Simulation summary

With HSE06 on r2SCAN geometries, we obtain for an O atom (bonded to 3 In and 1 Ga; 3.73 Å from the defect) at interstitial H (charge -1; as a hydroxyl; nearest metals Zn at 2.4 Å, Zn at 2.5 Å, In at 2.8 Å, In at 2.9 Å and In at 2.9 Å) in amorphous multicomponent oxide with In, Ga and Zn cations in a mole ratio of 2:2:1 (remark: such values missed their lab check; a learned potential made the glass; metals trap two of the electrons, and in HSE06 such forms are almost never as stable as charge +1; includes a lasting rearrangement of the glass) a ¹⁷O quadrupole coupling C_Q (eQV_zz/h) of 1.17 MHz.
Calculations on an O atom (bonded to 4 In at 2.10 to 2.33 Å) in amorphous multicomponent oxide with In, Ga and Zn cations in a mole ratio of 4:1:1 (defect-free, melt-quenched sample 2) with r2SCAN with semicore states (remark: such values missed their lab check; a learned potential made the glass; the sign means little, as η is near 1) yield a ¹⁷O quadrupole coupling C_Q (eQV_zz/h) of 2.28 MHz.
With r2SCAN with semicore states, we obtain for an O atom (bonded to 3 In at 2.08 to 2.12 Å) in amorphous multicomponent oxide with In, Ga and Zn cations in a mole ratio of 2:1:1 (defect-free, melt-quenched sample 5) (remark: such values missed their lab check; a learned potential made the glass) a ¹⁷O quadrupole coupling C_Q (eQV_zz/h) of 5.49 MHz.
Calculations on an O atom (bonded to 1 In, 1 Ga and 1 Zn; 2.93 Å from the defect) at interstitial H (charge -1; as H on metal; nearest metals In at 1.9 Å, In at 2.0 Å, Zn at 3.3 Å, Zn at 3.3 Å and Ga at 3.3 Å) in InGaZnO4 in the amorphous state with r2SCAN (remark: such values missed their lab check; a learned potential made the glass; usually not the lowest form at this charge) yield a ¹⁷O quadrupole coupling C_Q (eQV_zz/h) of 5.26 MHz and an electric-field-gradient (EFG) asymmetry η of 0.50.
Calculations on an O atom (bonded to 3 In and 1 Zn; to 2 In and 1 Zn without the defect; 3.79 Å from the defect) at interstitial H (charge -1; as a hydroxyl; nearest metals Ga at 2.5 Å, In at 2.8 Å, Zn at 2.8 Å, Zn at 3.2 Å and Ga at 3.3 Å) in amorphous multicomponent oxide with In, Ga and Zn cations in a mole ratio of 3:1:2 with HSE06 on r2SCAN geometries (remark: such values missed their lab check; a learned potential made the glass; it may ionize in a larger cell; metals trap two of the electrons, and in HSE06 such forms are almost never as stable as charge +1) yield a ¹⁷O quadrupole coupling C_Q (eQV_zz/h) of 2.91 MHz.
With r2SCAN, we obtain for an O atom (bonded to 1 In and 2 Ga; to 2 In and 2 Ga without the defect; 3.39 Å from the defect) at interstitial H (charge +1; as a hydroxyl; nearest metals In at 2.7 Å, In at 2.7 Å, In at 2.7 Å, Ga at 3.0 Å and In at 3.3 Å) in amorphous In-Ga oxide (In:Ga = 1:1) (remark: such values missed their lab check; a learned potential made the glass) a ¹⁷O quadrupole coupling C_Q (eQV_zz/h) of 5.09 MHz and an electric-field-gradient (EFG) asymmetry η of 0.15.
Calculations on an O atom (bonded to 1 Ga and 2 Zn; 1.70 Å from the defect) at an O vacancy holding two H (charge +2; as one H on metal and a hydroxyl; the missing O was bonded to 1 In and 3 Zn; nearest metals Zn at 2.0 Å, Zn at 2.0 Å, In at 2.1 Å, Zn at 2.4 Å and Zn at 3.6 Å) in amorphous multicomponent oxide with In, Ga and Zn cations in a mole ratio of 1:1:2 with r2SCAN (remark: such values missed their lab check; a learned potential made the glass) yield a ¹⁷O quadrupole coupling C_Q (eQV_zz/h) of -4.82 MHz and an electric-field-gradient (EFG) asymmetry η of 0.43.
Calculations on an O atom (bonded to 2 In and 2 Zn at 2.05 to 2.19 Å) in amorphous In-Ga-Zn oxide (In:Ga:Zn = 5:1:3) (defect-free, quenched sample 1) with LAK on r2SCAN geometries (remark: such values missed their lab check; a learned potential made the glass; the sign means little, as η is near 1) yield a ¹⁷O quadrupole coupling C_Q (eQV_zz/h) of 2.30 MHz.
Calculations on an O atom (bonded to 1 Ga and 2 Zn; to 1 In, 1 Ga and 1 Zn without the defect; 2.73 Å from the defect) at an O vacancy (charge +2; the missing O was bonded to 2 In, 1 Ga and 1 Zn; nearest metals Zn at 2.0 Å, In at 2.2 Å, Ga at 2.3 Å, In at 2.6 Å and Zn at 3.1 Å) in amorphous multicomponent oxide with In, Ga and Zn cations in a mole ratio of 4:2:3 with HSE06 on r2SCAN geometries (remark: such values missed their lab check; a learned potential made the glass) yield a ¹⁷O quadrupole coupling C_Q (eQV_zz/h) of 4.69 MHz.
With r2SCAN, we obtain for an O atom (bonded to 3 Ga at 1.84 to 1.97 Å) in Ga2O3 in the amorphous state (defect-free, melt-quenched sample 4) (remark: such values missed their lab check; a learned potential made the glass) a ¹⁷O quadrupole coupling C_Q (eQV_zz/h) of 4.65 MHz and an electric-field-gradient (EFG) asymmetry η of 0.66.